Formula	Symmetry	Method	Result
Ge1 Rh2 Sc1(112)	I4/mmm, no. 139	RPBE	CH3 adsorption energy using the revised PBE functional of Hammer, Hansen and Nørskov 0.90 eV; E_ads(C) from RPBE 2.86 eV; E_ads(C) − E_ads(CH3) (RPBE) 1.96 eV
Rh3 Te6 Zn1(0001)	P-31m, no. 162	RPBE	CH3 adsorption energy using the revised PBE functional of Hammer, Hansen and Nørskov 0.57 eV